Calculated properties

Compound  System  Theory  ⁶⁷Zn electric quadrupole coupling e²qQ/h [MHz]  η  net spin within the atom's Voronoi cell [electrons]  Site-projected net spin of s character (PAW sphere) [electrons]  net p-electron spin within the atom's projector augmented-wave sphere [electrons]  d-projected spin magnetization within the atom's PAW sphere [electrons]
ZnO  C incorporated on the O sublattice (CO), charge 0, spin 1, about C1 symmetry, nucleus: Zn with 3 O at 1.96 to 1.98 Å and 1 C at 2.05 Å, 2.05 Å from the atom with the most spin  hybrid DFT (HSE06)  -9.30  0.38  0.095  0.013  0.035  0.037